## InGaZnO4 (R3m) with Pb on 25% of the In sites (3.1×10²¹ cm⁻³), crystal with Ga and Zn in separate layers, periodic array of neutral dopants, at the undoped r2SCAN lattice, no spin-orbit coupling
LAK on r2SCAN geometries results
remark: not checked against measurements; its carriers are neither clearly free nor bound
calculated mean energy of the majority-spin impurity band in the gap (above the valence band edge): 1.66 eV
calculated bottom of the majority-spin impurity band in the gap (above the valence band edge): 0.77 eV
calculated top of the majority-spin impurity band in the gap (above the valence band edge): 1.94 eV
filling of the majority-spin impurity band in the gap: 82 %
share on Pb of the majority-spin impurity band in the gap: 36 %
share on Pb's neighbors of the majority-spin impurity band in the gap: 53 %

## wurtzite gallium mononitride, osmium incorporated on the gallium sublattice, charge 0, spin 1/2, about Cs symmetry, nucleus: Os with 4 N at 1.98 to 2.07 Å, part of the defect and with the most spin
DD-PBE0 on HSE06 geometries results
net spin on the atom (in its Voronoi cell): 0.617 electrons

## rock-salt magnesium monoxide, nitrogen–nitrogen defect pair (N_O–N_O), charge state +2, spin S = 1, roughly D2h local symmetry
PBEsol on HSE06 geometries results
remark: such values missed their lab check; not corrected for spin contamination; values under 150 MHz may be the supercell's
zero-field splitting D (spin-spin part only): 20036 MHz
size of the zero-field splitting E (spin-spin part only): 26 MHz

## oxidation of the Si-Si bond in the silicon cluster model Si(SiH3)F2-SiH3 by H2O2 in aqueous solution, 1 extra explicit H2O, 1 M etchant, multistep oxidation
ωB97M-V/SMD//B3LYP-D4 results
remark: this method missed its lab check
Gibbs energy of the reactant complex relative to the separated reactants (25 °C): 22.4 kJ/mol
Gibbs energy of the first transition state relative to the separated reactants (Si-O forms, 25 °C): 75.9 kJ/mol
Gibbs energy of the first intermediate relative to the separated reactants (adduct, 25 °C): 66.5 kJ/mol
Gibbs energy of the second transition state relative to the separated reactants (H transfer, 25 °C): 98.7 kJ/mol
Gibbs energy of the second intermediate relative to the separated reactants (adduct, 25 °C): 69.5 kJ/mol
Gibbs energy of the product complex relative to the separated reactants (25 °C): -532.0 kJ/mol

## H transfer from adsorbed H2O2 to adsorbed acac, giving Hacac* + OOH*, on Co(0001), Hacac: acetylacetone (enol), acac: acetylacetonate
RPBE//rev-vdW-DF2 results
remark: only an estimate, as no saddle converged; a reactant or product has no intact minimum; further bonds break past the saddle
activation barrier from the separately adsorbed reactants: 1.16 eV

## amorphous In-Ga-Zn oxide (In:Ga:Zn = 2:1:1), In atom (bonded to 6 O; 3.16 Å from the defect) at interstitial H (charge -1; as H on metal; nearest metals In at 1.8 Å, Ga at 1.9 Å, Ga at 2.7 Å, Ga at 3.2 Å and In at 3.2 Å)
HSE06 on r2SCAN geometries results
remark: such values missed their lab check, which had only other elements; a learned potential made the glass; the structure isn't a minimum in HSE06; usually not the lowest form at this charge; includes a lasting rearrangement of the glass
quadrupole coupling C_Q of ¹¹⁵In: 82 MHz

## amorphous In-Ga-Zn oxide (In:Ga:Zn = 3:1:1), H atom (of a hydroxyl; nearest O at 0.982 and 1.97 Å; its O has Ga at 1.99 Å (which has 6 O), In at 2.21 Å (5 O), In at 2.51 Å (6 O)) at interstitial H (charge +1; as a hydroxyl; nearest metals Ga at 2.4 Å, In at 2.6 Å, In at 2.7 Å, Zn at 2.8 Å and In at 3.0 Å)
r2SCAN results
remark: such values missed their lab check, which had only other elements; a learned potential made the glass
quadrupole coupling C_Q of ²H: 0.242 MHz
field-gradient asymmetry η: 0.10

## m-zirconium(IV) oxide, vacancy–scandium defect pair (v_O–Sc_Zr), minimum-energy configuration at every charge state
DD-r2SCAN results
remark: its two charges lie on unlike sites or axes; not checked against measurements
transition level above valence band (0/-1): 4.97 eV
pressure coefficient of the transition level's height above the valence band (0/-1): 4 meV/GPa
pressure coefficient of the transition level's depth below the conduction band (0/-1): -3 meV/GPa